First-principles data

Within r2SCAN+D4, BiSb3In4O12 (space group Pm, No. 6) (remark: doubtful: it includes the strain energy of another functional's geometry) is found to have an energy of mixing ΔE_mix (reference states: BiInO3 and SbInO3, both in space group Pnma) of 3.628 meV atom⁻¹.